Simulation summary

full-Heusler Ni2HfSn (space group Fm-3m), r2SCAN structure by LAK + Boltzmann transport with a constant mean free path (remark: the same calculation in r2SCAN missed its lab check) -> n_H(295 K) from the magnitude of the mean Hall coefficient 1.85 ×10²² cm⁻³, carrier Hall mobility normalised to a mean free path of 1 nm at 295 K 2.37 cm2/V·s
beta-silicon nitride, point defect Sb(N), charge -3, spin 1/2, on the N site with 3 Si at a mean 1.74 Å, about C1 symmetry, nucleus: Si with 2 N at 1.78 to 1.79 Å, 1 Sb at 2.39 Å and 1 Si at 2.40 Å, 2.39 Å from the atom with the most spin by PBEsol on HSE06 geometries (remark: this charge is never the stable one) -> Voronoi spin population of the atom 0.057 electrons
the gas-phase dissociative ionization e⁻ + RuCl3(OH) → RuCl3 + OH⁺ + 2 e⁻ by PBE0-D3(BJ)//ωB97X-D3(BJ) (remark: not checked against measurements) -> thermodynamic threshold (T = 0 K) 15.46 eV
gaseous [GaH2Et]2 by PBE0-D3(BJ) -> shortest Ga-H bond length (center to ligand) 1.546 Å, longest Ga–H distance from central atom to ligand 1.752 Å, Ga-C internuclear separation (center-ligand) 1.958 Å, q(Ga) of the central atom, IAO 0.51 e, net Bader charge on the Ga center 1.20 e, M···M distance (M = central atom) 2.595 Å
TiN(111), with a full layer of O in the places of the next N, after adsorbing 6.5 Cl per nm², removal of one surface atom as TiCl3(g), 0.93 nm² slab cell by rev-vdW-DF2//r²SCAN+rVV10 (remark: not checked against measurements; a rebuilt layer, which a real surface needn't reach; an upper bound) -> ΔE_removal at the most favorable site found, with any ligands drawn from the surface 2.61 eV
CH2NH/Ru(10-11) by detailed balance with unit sticking on RPBE//rev-vdW-DF2 (remark: the same calculation in rev-vdW-DF2 missed its lab check on binding energies) -> log10 of the thermal desorption rate constant k_des in s⁻¹ at 200 °C 2.5, log10 of the thermal desorption rate constant k_des in s⁻¹ at 300 °C 5.2, log10 of the thermal desorption rate constant k_des in s⁻¹ at 400 °C 7.0
diamond cubic Si (space group Fd-3m), vacancy of Si next to a vacancy of Si, charge -1, spin 1/2, about Cs symmetry, nucleus: Si with 4 Si at 2.35 to 2.37 Å, 8.86 Å from the atom with the most spin, mean of 2 alike by PBEsol on HSE06 geometries (remark: the ground state is unsure; may not be the lowest state of this charge; another electronic state than HSE06's; may be spin-contaminated; not the lowest state that a search found) -> Voronoi spin population of the atom -0.001 electrons
gas-phase ion-pair formation e⁻ + guan → (CH3)2NCNCH(CH3)2⁺ + NiPr⁻ + e⁻, parent molecule: the neutral radical of the N,N'-diisopropyl-2-dimethylamidoguanidinato ligand by B2GP-PLYP-D3(BJ)//ωB97X-D3(BJ) (remark: not checked against measurements) -> thermodynamic threshold (T = 0 K) 8.17 eV
AlN with dual cation substitution by B (12.5%) and Y (12.5%) in the layered-hexagonal (h-BN-type) phase, layers held planar, no applied stress, one SQS realization with cell contents Al36B6Y6N48 by LDA (remark: not checked against measurements) -> lattice parameter a 3.374 Å, cell parameter c 4.144 Å
Zr-doped InGaZnO4 (R3m, 6.25% of In sites, 7.7×10²⁰ cm⁻³), gallium and zinc occupying different crystal layers, neutral dopant superlattice, r2SCAN cell parameters of the undoped host, SOC excluded by TASK on r²SCAN geometries (remark: not checked against measurements) -> change in VBM energy due to doping, with the host atom cores as reference -0.005 eV, unfolded spectral weight of the valence band maximum 98 %, atom-projected weight of Zr at the valence band edge E_V 0.0 %, ΔE_CBM (doped minus undoped, host cores aligned) 0.008 eV, conduction-band-edge spectral weight after doping 98 %, zirconium character of the conduction band edge 0.4 %
clean Mo(110) surface, pyridine adsorbed, in-plane cell area 1.12 nm² by rev-vdW-DF2//r²SCAN+rVV10 (remark: this method missed its lab check on desorption) -> adsorption energy of the intact molecule, negative when bound -2.86 eV
amorphous In-Ga-Zn oxide (In:Ga:Zn = 10:1:1), O atom (bonded to 3 In and 1 Ga; 3.52 Å from the defect) at interstitial H (charge -1; as H on metal; nearest metals In at 1.8 Å, In at 2.1 Å, In at 2.8 Å, In at 2.8 Å and In at 2.8 Å) by r²SCAN (remark: such values missed their lab check; a learned potential made the glass; usually not the lowest form at this charge) -> ¹⁷O quadrupolar coupling constant C_Q -2.86 MHz, electric-field-gradient (EFG) asymmetry η 0.72
amorphous In-Ga-Zn oxide (In:Ga:Zn = 1:3:2), Ga atom (bonded to 5 O; 2.54 Å from the defect) at an O vacancy holding two H (charge +2; as one H on metal and a hydroxyl; the missing O was bonded to 1 Ga and 3 Zn; nearest metals Ga at 1.7 Å, Zn at 2.1 Å, Zn at 2.2 Å, Zn at 2.7 Å and Ga at 3.0 Å) by HSE06 on r²SCAN geometries (remark: such values missed their lab check; a learned potential made the glass; includes a lasting rearrangement of the glass) -> C_Q(⁷¹Ga) 19.6 MHz
amorphous SiO2 with 4.1×10¹⁴ OH/cm², reaction C5H13O3Si* + H* → C5H14O3Si at a full inhibitor layer of trimethoxy(propyl)silane (bound by Si(nPr)(OMe)3 + H* → SiC5H13O2* + CH4O; 2.8 per nm²), in-plane cell area 1.45 nm² by transition-state theory on optB88-vdW//r²SCAN+rVV10 (remark: r2SCAN+rVV10 missed its lab check on layers' densities and losses; a higher saddle may lie on the way; one patch of a glass that a learned potential made; the slab has a lower form; with estimated vibrations) -> log10[k₊ (s⁻¹)] for the forward reaction at 250 °C -20.2
wurtzite ZnO (space group P63mc), vacancy of O next to a vacancy of O, charge +1, spin 1/2, about C1 symmetry, nucleus: Zn with 3 O at 1.93 to 1.94 Å, 3.35 Å from the atom with the most spin by DD-PBE0 on HSE06 geometries (remark: this charge is never the stable one) -> zinc-67 nuclear quadrupole coupling constant (NQCC) 44.6 MHz, Voronoi spin population of the atom 0.158 electrons
amorphous In-Zn oxide (In:Zn = 1:3), In atom (neighbours O at 2.12, 2.13, 2.21, 2.24 and 2.25 Å; nearest metal Zn at 2.90 Å; 4.15 Å from the defect) at an O vacancy (charge +1; the missing O was bonded to 1 In and 3 Zn; nearest metals Zn at 1.8 Å, Zn at 2.0 Å, Zn at 2.4 Å, In at 2.6 Å and Zn at 3.1 Å) by LAK on r²SCAN geometries (remark: a learned potential made the glass; it may ionize in a larger cell; this form is never the stable one in HSE06) -> s-channel spin population in the atom's projector augmented-wave sphere 0.002 electrons, p-projected spin density integrated over the atomic PAW sphere 0.001 electrons, on-site d spin population (PAW sphere) 0.000 electrons
aluminum antimonide, point defect As(Al) by r²SCAN+rVV10 with HSE06 band edges -> ZPL position for electron capture by a center of charge +1 1.07 eV, E_rel (e⁻ capture at q = +1) 0.12 eV, average phonon energy for electron capture in charge state +1 30 meV, lower-bound Huang-Rhys factor for capture of an electron by the defect with charge +1 4.1, classical barrier for electron capture by multiphonon emission at a center of charge +1 1.80 eV, emission FWHM at room temperature for electron capture in charge state +1 0.20 eV
the gas-phase dissociative ionization e⁻ + MoHCl4 → MoCl4⁺ + H + 2 e⁻ by CCSD(T)//ωB97X-D3(BJ) (remark: not checked against measurements) -> thermodynamic threshold (T = 0 K) 10.14 eV
amorphous HfO2 with 6.7×10¹⁴ OH/cm², reaction [C2H5O]* + Hf(NMe2)4 → NMe2* + [C2H5O]Hf(NMe2)3 (Hf(NMe2)4 = tetrakis(dimethylamido)hafnium) at a full inhibitor layer of ethanol (bound by EtOH + OH* → C2H5O* + H2O; 5.9 per nm²), less one molecule per cell,, 1.19 nm² supercell, gas pressure 10 Pa by transition-state theory on optB88-vdW//r²SCAN+rVV10 (remark: not checked against measurements; a higher saddle may lie on the way; an unconfirmed saddle; one patch of a glass that a learned potential made; with estimated vibrations) -> log10 of the site-normalised net rate (s⁻¹) at 150 °C, parallel reactions not considered -24.1, log10 of the site-normalised net rate (s⁻¹) at 250 °C, parallel reactions not considered -21.0, log10 of the site-normalised net rate (s⁻¹) at 350 °C, parallel reactions not considered -18.8
SnO2 (P42/mnm) with F on 1.04% of the O sites (5.7×10²⁰ cm⁻³), periodic array of neutral dopants, at the undoped r2SCAN lattice, no spin-orbit coupling by LAK on r²SCAN geometries (remark: not checked against measurements) -> E_F − E_C 0.853 eV
aqueous oxidation of the Si-H bond of Si(SiH3)3-H (a cluster model of silicon) by H2O2 with F⁻, 3 further explicit waters, etchant at 1 mol/L, its parts already together, an alternative to the lowest path found, multistep oxidation by LC-ωPBE-D3(BJ)/SMD//B3LYP-D4 (remark: this method missed its lab check) -> Gibbs energy of activation at 25 °C taken as the largest increase from the reactants or any preceding minimum 158.2 kJ mol⁻¹
gas-phase reaction MoCl5 + Si(OOH)(OSiH3)3 → Mo(OOSi(OSiH3)3)Cl4 + HCl, second reactant: a molecular model of a hydroperoxide; surface modeled: silica by ωB97X-D3(BJ) (remark: the new group bends back onto the metal, which a surface may not allow) -> Δ_rS(298 K, 1 bar) -69.0 J/(mol K), zero-point energy correction to the reaction enthalpy -10.3 kJ mol⁻¹
amorphous indium-zinc oxide (1:5 In:Zn), O atom (bonded to 2 In and 2 Zn at 1.96 to 2.18 Å), pristine, quenched model 1 by r²SCAN (remark: such values missed their lab check; a learned potential made the glass) -> ¹⁷O quadrupolar coupling constant C_Q 1.62 MHz, electric-field-gradient (EFG) asymmetry η 0.87
bulk Ge (Fd-3m) containing Sb_Ge defects at a site fraction of 0.781% (3.4×10²⁰ cm⁻³), neutral dopants on a regular lattice, r2SCAN cell of the dopant-free crystal, SOC off, L valley used for the CBM by r²SCAN (remark: not checked against measurements; the band edge that is followed isn't the host's outermost in this method) -> calculated band gap E_g of the undoped host 0.448 eV
magnesium oxide, point defect C(O), q = -2, n_def = 1 × 10²⁰ cm⁻³, no scattering by free carriers by r²SCAN + T-matrix and Boltzmann transport (remark: this method missed its lab check on dopants that give free carriers) -> average phonon-defect scattering rate at 2 THz due to the mass difference only 0.0022 ns⁻¹, average phonon-defect scattering rate at 3 THz due to the mass difference only 0.010 ns⁻¹, average phonon-defect scattering rate at 4 THz due to the mass difference only 0.030 ns⁻¹, average phonon-defect scattering rate at 6 THz due to the mass difference only 0.12 ns⁻¹, average phonon-defect scattering rate at 8 THz due to the mass difference only 0.18 ns⁻¹, average phonon-defect scattering rate at 12 THz due to the mass difference only 8.1 ns⁻¹
amorphous form of InGaZnO4, O atom (bonded to 1 In, 1 Ga and 2 Zn; 2.76 Å from the defect) at an O vacancy (charge 0; the missing O was bonded to 1 In, 1 Ga and 2 Zn; nearest metals In at 1.7 Å, Zn at 1.9 Å, Zn at 2.1 Å, Ga at 2.6 Å and In at 3.3 Å) by r²SCAN (remark: such values missed their lab check; a learned potential made the glass) -> ¹⁷O quadrupolar coupling constant C_Q -3.52 MHz, electric-field-gradient (EFG) asymmetry η 0.49
antiparallel bilayer of PtSe2 on GaSe midway between AbbA BaC and AbbA CbA stacking, stacking order: bottom → top, anions: uppercase, in-plane lattices: strained to match by optB86b-vdW (remark: not checked against measurements) -> electrostatic potential difference (vacuum above minus vacuum below) -151.3 mV
gaseous Co2(CO)8 in the saturated vapor over solid Co2(CO)8, P21/m phase, molecular solid, 4 formula units in each primitive cell by PBE0-D4//rev-vdW-DF2 (remark: the same calculation in rev-vdW-DF2 missed its lab check on differences between like compounds; melting and decomposition are ignored; this method overstates metal-organics' vapor pressures, on average over tenfold) -> molar fraction at a saturation vapour pressure of 1 Torr 1
hcp Ru(0001) / 4 atomic planes of W2N (fcc metal with ordered N in half of its octahedral holes)(001) / hcp Ru(0001) junction, bottom-up layer order, 15:5:15 surface meshes in the common cell, largest strain 2.4%, in-plane misorientation of close-packed rows 4° between layers 1 and 2 and 4° between layers 2 and 3 by r²SCAN (remark: an idealized interface; a layer is distorted or partly rebuilt; a lower structure may exist) -> interlayer gap between the lower Ru and the W2N 2.39 Å, minimum Ru-N distance at the interface between the lower Ru and the W2N 2.16 Å, minimum Ru-W distance at the interface between the lower Ru and the W2N 2.36 Å
cyclo[C(CH2CH3)(SiH)CHCHCHCH] adsorbed on Si-terminated IrSi(011) (axes b < a < c) by r²SCAN+rVV10//rev-vdW-DF2 (remark: the same calculation in rev-vdW-DF2 missed its lab check) -> formation energy referenced to gas-phase CH4, SiH4 and H2 5.22 eV
complexation equilibrium [Fe(H2O)6]²⁺ + C2H4NO2⁻ ⇌ [Fe(C2H4NO2)(H2O)4]⁺ + 2 H2O in water, ligand, in any protonation state: glycinate by ωB97M-V/SMD//B3LYP-D4 with 12 explicit outer waters (remark: this method missed its lab check; the method's mean absolute error on like measurements is 1.8 log units) -> common logarithm of the equilibrium binding constant at 25 °C 4.8, standard reaction Gibbs energy at 25 °C -27.6 kJ mol⁻¹
gallium nitride, point defect v(Ga), N↑ − N↓ equivalent to 2 μB at q = -1 and 1 μB at q = -2 by HISS (remark: such values missed their lab check) -> relaxation energy in charge state -1, from the equilibrium geometry of charge state -2 0.69 eV, S (q = -1, from the q = -2 geometry) 16, effective phonon energy ħΩ in charge state -1, along the -1/-2 configuration coordinate 39 meV, relaxation energy in charge state -2, from the equilibrium geometry of charge state -1 0.73 eV, S (q = -2, from the q = -1 geometry) 16, effective phonon energy ħΩ in charge state -2, along the -1/-2 configuration coordinate 41 meV